Calculated properties

Within r2SCAN meta-GGA, wurtzite Al$_{0.67}$Sc$_{0.33}$N with 16.7% Y on the cation sublattice ((0001) film, ε$_{xx}$ = ε$_{yy}$ = 0%, single SQS cell (Al$_{24}$Sc$_{16}$Y$_{8}$N$_{48}$)) (remark: the same calculation in HSE06 missed its lab check) is found to have a theoretical band gap (counting any defect levels) of 3.17 eV.
polar orthorhombic (Pca21) ZrO2 with Gd on 12.5% of the cation sites and Nb on 12.5% of the cation sites (stress-free, one quasi-random Zr24Gd4Nb4O64 cell) was studied in r²SCAN+rVV10 (remark: not checked against measurements; 4f levels left out), where its theoretical band gap (counting any defect levels) equals 3.51 eV.